First-principles data

At the r2SCAN level, a Ga atom (bonded to 5 O; 2.97 Å from the defect) at interstitial H (charge +1; as a hydroxyl; nearest metals Ga at 2.4 Å, Ga at 2.4 Å, Ga at 3.0 Å, Ga at 3.1 Å and In at 3.4 Å) in In-Ga-O in the amorphous phase (In:Ga at. ratio 1:2) (remark: not checked against measurements; a learned potential made the glass; without the cell's charged background, about 0.2 eV higher per unit of positive charge; with the core hole its sign may differ) shows an initial-state Ga 1s core-level binding energy shift relative to the Ga average in the defect-free film of -0.20 eV and an initial-state Ga 1s core-level binding energy shift relative to the same atom in the defect-free structure of 0.14 eV.
According to r²SCAN+rVV10, a Zn atom (in C2H5Zn; bonded to C, and to O of the surface) of the adsorbed product of the step O-H* + ZnEt2 → O-ZnEt* + C2H6 on β-Si₃N₄(0001) termination carrying 6.0 OH + 6.0 NH per nm² (θ = 0.67 nm⁻²) (remark: the surface is metastable, as it has a lower form; the product may have lower forms) has a zinc–carbon bond length of 1.90 angstrom, a length of the Zn-O bond to the substrate of 1.79 angstrom and a z coordinate relative to the highest non-hydrogen atom of the slab without adsorbate of 1.2 angstrom.
At the rev-vdW-DF2//r²SCAN+rVV10 level, the etch step *Ga + *AsH2 + HF(g) → *Ga-F + AsH3(g) (HF turning AsH2 into AsH3; once the site has reacted with 2 HF) on bare GaAs(110) slab (1.35 nm² surface cell) (remark: not checked against measurements; a better way to the gas may need less) shows an overall activation barrier including desorption (largest uphill energy difference from any state to a later one) of 0.86 eV.
At the LAK on r²SCAN geometries level, an O atom (neighbours In at 2.06 Å (which has 5 O), Zn at 2.10 Å (4 O), Zn at 2.15 Å (5 O), In at 2.29 Å (5 O); 2.8 Å from the defect) at an O vacancy (charge +2; the missing O was bonded to 2 In and 1 Zn; nearest metals Zn at 2.3 Å, In at 2.5 Å, In at 2.9 Å, Zn at 3.2 Å and In at 3.2 Å) in In-Zn-O in the amorphous phase (In:Zn at. ratio 5:1) (remark: such values missed their lab check; a learned potential made the glass) shows a ¹⁷O NMR quadrupolar coupling parameter C_Q of 3.20 MHz and a quadrupole asymmetry parameter η of 0.45.